| compound | theory | result |
|---|---|---|
| MnPd(110) on top of NiAs(10-11) | r²SCAN+rVV10 | work of interfacial separation 2.95 J m-2; shortest interatomic distance across the interface 2.48 Å; contact potential difference -0.398 eV |
| Pb(111) on top of W2C(101) | r²SCAN+rVV10 | work of interfacial separation 2.45 J m-2; shortest interatomic distance across the interface 2.77 Å; contact potential difference -0.578 eV |
| P213 PtAl(110) on Fm-3m Co2FeAl(110), fit 2 | r²SCAN+rVV10 | work of interfacial separation 3.57 J m-2; shortest interatomic distance across the interface 2.40 Å; contact potential difference 0.0339 eV |
| CaTiO3(010) on top of ZnO(11-20) | r²SCAN+rVV10 | work of interfacial separation 2.29 J m-2; shortest interatomic distance across the interface 1.94 Å; interface dipole potential step ΔV 0.0879 eV |
| P-3m1 Ta2C(0001) on I4/mcm Zr2Si(101) | r²SCAN+rVV10 | work of interfacial separation 4.04 J m-2; shortest interatomic distance across the interface 2.63 Å; contact potential difference 1.73 eV |
| I4/mmm Ba2ZrS4(001) on P63mc CdS(11-20) | r²SCAN+rVV10 | work of interfacial separation 0.887 J m-2; shortest interatomic distance across the interface 2.63 Å; interface dipole potential step ΔV -2.09 eV |
| Li2O(111) on top of BiTaO4(010) | r²SCAN+rVV10 | work of interfacial separation 1.17 J m-2; shortest interatomic distance across the interface 1.78 Å; interface dipole potential step ΔV -1.09 eV |
| Fm-3m RbCl(110) on Fd-3m Ge(110), fit 2 | r²SCAN+rVV10 | work of interfacial separation 0.294 J m-2; shortest interatomic distance across the interface 2.42 Å; interface dipole potential step ΔV -2.26 eV |
| In(101) on top of MgB2(10-11), coincidence cell 2 | r²SCAN+rVV10 | work of interfacial separation 1.44 J m-2; shortest interatomic distance across the interface 2.39 Å; contact potential difference 0.419 eV |
| MgPd(111) on top of NbPd3(101) | r²SCAN+rVV10 | work of interfacial separation 3.75 J m-2; shortest interatomic distance across the interface 2.51 Å; contact potential difference -0.203 eV |
| SnSe(010) (Cmcm) on top of BaSnO3(100) | r²SCAN+rVV10 | work of interfacial separation 1.20 J m-2; shortest interatomic distance across the interface 2.74 Å; interface dipole potential step ΔV -0.185 eV |
| Ta2C(01−11) covered by Zr(0001) | r²SCAN+rVV10 | work of separation (WoS) 4.24 J m-2; adhesion work (no more than twice the surface energy of the metal) 3.90 J m-2; wetting angle 0 deg; interface distance d_int 2.32 Å |